First-principles data

Calculations on MoAl5 (P6322, no. 182) with rev-vdW-DF2 yield a ΔE(R-3c − this structure) of 0.006 eV atom⁻¹ and a ΔE(P321 − this structure) of 0.004 eV atom⁻¹.